First-principles data

Q: What does LC-ωPBE-D3(BJ)/SMD//B3LYP-D4 give for the OH⁻-mediated scission of the Si-O bond in Si(OH)$_{2}$F-OH, in water (extra explicit waters: 3, etchant: 1 M, mechanism: associative) (remark: this method missed its lab check)?
A: The ΔG(separated reactants → reactant complex) at 25 °C is -20.1 kJ mol⁻¹, the relative Gibbs energy of TS1 (Si-O formation, 25 °C, separated reactants taken as zero) is 31.0 kJ mol⁻¹, the free energy ΔG of the reaction intermediate referenced to infinitely separated reactants (adduct, 25 °C) is -15.2 kJ mol⁻¹, the ΔG‡ of TS2 (Si–O scission with 2 H transfers, 25 °C) measured from the separated reactants is 29.3 kJ mol⁻¹ and the ΔG of the product complex vs. separated reactants (25 °C) is -20.2 kJ mol⁻¹.

Q: What does LC-ωPBE-D3(BJ)/SMD//B3LYP-D4 give for the aqueous oxidation of the Ge-Ge bond of GeH2(GeH3)-GeH3 (a cluster model of germanium) by Br2 (3 further explicit waters, etchant at 1 mol/L, one-step oxidation) (remark: this method missed its lab check)?
A: The ΔG(separated reactants → reactant complex) at 25 °C is 54.4 kJ mol⁻¹, the ΔG‡ (separated-reactant reference), 2 Ge-Br bonds form while Ge-Ge and Br-Br break, 25 °C is 118.2 kJ mol⁻¹ and the ΔG of the product complex vs. separated reactants (25 °C) is -199.5 kJ mol⁻¹.

Task: estimate the r2SCAN-D4/SMD//B3LYP-D4 result for WO$_{2}$(OH)–OWO$_{2}$OH + H$_{3}$O⁺(aq) (W–O acid hydrolysis, WO$_{3}$ cluster model) (1 additional explicit water molecule(s), etchant 1 mol/L, hydrolysis pathway) (remark: this method missed its lab check; includes the metal's uptake of water; the metal may hold too few waters; with so few waters the separated reactants lie too high, so the etchant seems too reactive; forms with a further bridge, which can be much lower, were left out).
Answer: ΔG(separated reactants → reactant complex) at 25 °C 4.1 kJ mol⁻¹ and ΔG of the product complex vs. separated reactants (25 °C) 39.3 kJ mol⁻¹

Q: What does ωB97M-V/C-PCM//B3LYP-D4 give for the aqueous oxidation of the Si-Si bond of Si(OH)3-SiH2PH2 (a cluster model of phosphorus-doped silicon) by H2O2 (3 more waters included explicitly, 1 mol dm⁻³ etchant, oxidation proceeds stepwise) (remark: this method missed its lab check)?
A: The ΔG(separated reactants → reactant complex) at 25 °C is 18.6 kJ mol⁻¹, the ΔG$_{TS1}$ referenced to the separate reactants (Si–O bond making and H transfer, T = 25 °C) is 73.4 kJ mol⁻¹, the ΔG for forming the first intermediate, an adduct, from the separate reactants at 25 °C is 73.8 kJ mol⁻¹, the relative free energy at 25 °C of the adduct formed as the second intermediate, with the sum of the isolated reactants set to zero is 53.3 kJ mol⁻¹, the Gibbs energy of the third transition state relative to the separated reactants (Si-O forms, Si-Si breaks, O-O breaks and 2 H transfers, 25 °C) is 98.9 kJ/mol and the ΔG of the product complex vs. separated reactants (25 °C) is -539.5 kJ mol⁻¹.

Q: What does PBE0-D3(BJ)/SMD//B3LYP-D4 give for the aqueous oxidation of the Si-H bond of Si(OSiH3)(SiH3)2-H (a cluster model of silicon's native oxide) by H2SO5 (3 further explicit waters, etchant at 1 mol/L, its parts already together, one-step oxidation) (remark: this method missed its lab check)?
A: The ΔG(separated reactants → reactant complex) at 25 °C is 27.4 kJ mol⁻¹, the ΔG‡ relative to separated reactants for Si-O bond formation, H-O bond formation, Si-H bond breaking, O-O bond breaking and H transfer, 25 °C is 120.9 kJ mol⁻¹ and the ΔG of the product complex vs. separated reactants (25 °C) is -421.3 kJ mol⁻¹.

Q: What does r2SCAN-D4/SMD//B3LYP-D4 give for the aqueous cleavage of the Al-P bond of AlCl2(H2O)-PH2 (a cluster model of AlP) by OH⁻ (3 further explicit waters, etchant at 1 mol/L, hydrolysis) (remark: this method missed its lab check; includes the metal's uptake of water; the metal may hold too few waters)?
A: The ΔG(separated reactants → reactant complex) at 25 °C is -77.2 kJ mol⁻¹, the G$_{rel}$(TS) referenced to separated reactants, Al-P bond cleavage plus H transfer, 25 °C is -33.0 kJ mol⁻¹ and the ΔG of the product complex vs. separated reactants (25 °C) is -153.2 kJ mol⁻¹.

Task: estimate the ωB97M-V/C-PCM//B3LYP-D4 result for H$_{3}$PO$_{4}$-mediated Si–O bond scission in the SiO$_{2}$ model cluster Si(OH)F$_{2}$-OSiH$_{3}$ in water (extra explicit waters: 6, etchant: 1 M, mechanism: associative) (remark: this method missed its lab check).
Answer: ΔG(separated reactants → reactant complex) at 25 °C 25.2 kJ mol⁻¹, relative Gibbs energy of TS1 (Si-O formation, 25 °C, separated reactants taken as zero) 39.4 kJ mol⁻¹, ΔG for forming the first intermediate, an adduct, from the separate reactants at 25 °C 37.0 kJ mol⁻¹, relative free energy at 25 °C of the adduct formed as the second intermediate, with the sum of the isolated reactants set to zero 71.6 kJ mol⁻¹ and ΔG of the product complex vs. separated reactants (25 °C) 51.2 kJ mol⁻¹

Task: estimate the LC-ωPBE-D3(BJ)/SMD//B3LYP-D4 result for SiH$_{2}$F-SiH$_{3}$ + CH3CO3H + HF in water, oxidation at the Si-Si bond (cluster model of silicon) (3 additional explicit water molecules, 1 M preassociated etchant, stepwise oxidation) (remark: this method missed its lab check).
Answer: ΔG(separated reactants → reactant complex) at 25 °C 16.4 kJ mol⁻¹, free energy ΔG of the reaction intermediate referenced to infinitely separated reactants (adduct, 25 °C) 35.4 kJ mol⁻¹, ΔG(isolated reactants → TS2) at 25 °C (Si-O formation, Si-Si and O-O cleavage and 3 H transfers in TS2) 93.1 kJ mol⁻¹ and ΔG of the product complex vs. separated reactants (25 °C) -510.1 kJ mol⁻¹

Task: estimate the ωB97M-V/C-PCM//B3LYP-D4 result for the reaction of H$_{3}$PO$_{4}$ with Ge(OH)F$_{2}$–OSiH$_{3}$ (model compound for oxidized SiGe) that cleaves the Ge–O linkage in aqueous solution (extra explicit waters: 3, etchant: 1 M, mechanism: associative) (remark: this method missed its lab check).
Answer: ΔG(separated reactants → reactant complex) at 25 °C 8.5 kJ mol⁻¹, ΔG$_{TS1}$ referenced to the separate reactants (Ge–O bond making and H transfer, T = 25 °C) 20.8 kJ mol⁻¹, ΔG for forming the first intermediate, an adduct, from the separate reactants at 25 °C -4.0 kJ mol⁻¹, relative free energy of TS2 at 25 °C (Ge-O bond formation, separated reactants taken as zero) 0.2 kJ mol⁻¹, relative free energy at 25 °C of the adduct formed as the second intermediate, with the sum of the isolated reactants set to zero -27.9 kJ mol⁻¹ and free energy of adduct intermediate IM3 with respect to the isolated reactants at 25 °C -17.0 kJ mol⁻¹

Task: estimate the r2SCAN-D4/SMD//B3LYP-D4 result for the aqueous cleavage of the Si-N bond of Si(OH)3-NHSiH3 (a cluster model of silicon nitride) by H3PO4 with H3O⁺ (3 further explicit waters, etchant at 1 mol/L, its parts already together, associative path) (remark: this method missed its lab check).
Answer: ΔG(separated reactants → reactant complex) at 25 °C 9.6 kJ mol⁻¹, relative Gibbs energy of TS1 (Si-O formation, 25 °C, separated reactants taken as zero) 36.1 kJ mol⁻¹, free energy ΔG of the reaction intermediate referenced to infinitely separated reactants (adduct, 25 °C) 0.6 kJ mol⁻¹, ΔG$_{TS2}$ relative to the free reactants (Si-N breaking, T = 25 °C) 16.3 kJ mol⁻¹ and ΔG of the product complex vs. separated reactants (25 °C) -47.5 kJ mol⁻¹

Task: estimate the r2SCAN-D4/SMD//B3LYP-D4 result for the rupture of the Si–N linkage of Si(NHSiH$_{3}$)$_{2}$(NH$_{2}$)–NHSiH$_{3}$ (a molecular model of silicon nitride) by H$_{3}$PO$_{4}$ and H$_{3}$O⁺ acting together in water (1 M pre-complexed etchant, +3 explicit H2O, associative route) (remark: this method missed its lab check).
Answer: ΔG(separated reactants → reactant complex) at 25 °C -30.6 kJ mol⁻¹, relative Gibbs energy of TS1 (Si-O formation, 25 °C, separated reactants taken as zero) 9.9 kJ mol⁻¹, ΔG for forming the first intermediate, an adduct, from the separate reactants at 25 °C -23.0 kJ mol⁻¹, Gibbs energy ΔG of transition state 2 (transfer of hydrogen) relative to the infinitely separated reactants at 25 °C -24.5 kJ mol⁻¹, relative free energy at 25 °C of the adduct formed as the second intermediate, with the sum of the isolated reactants set to zero -43.2 kJ mol⁻¹ and relative Gibbs energy of TS3 (Si-N scission, 25 °C, separated reactants = 0) -25.8 kJ mol⁻¹

Task: estimate the PBE0-D3(BJ)/SMD//B3LYP-D4 result for the aqueous cleavage of the Ge-H bond of Ge(SiH3)3-H (a cluster model of SiGe) by HF with H3O⁺ (3 further explicit waters, etchant at 1 mol/L, its parts already together, direct path with no adduct) (remark: this method missed its lab check).
Answer: ΔG(separated reactants → reactant complex) at 25 °C 29.7 kJ mol⁻¹, G(TS) − ΣG(isolated reactants) at 25 °C for Ge–F formation and Ge–H scission with transfer of 3 H 141.4 kJ mol⁻¹ and ΔG of the product complex vs. separated reactants (25 °C) 34.2 kJ mol⁻¹